Computed values

formula; space group; method; heat of formation [eV per atom]
2H-CuAlO2; P63/mmc; PBEsol; -2.08